* AlAs (aluminium arsenide), Ge incorporated on the Al sublattice (Ge_Al), q = +1: hybrid DFT (HSE06) d(Ge–As) for the 4 closest As atoms 2.46 angstrom, Ge–As stretching force constant for the 4 nearest As neighbors 6.5 eV/Å²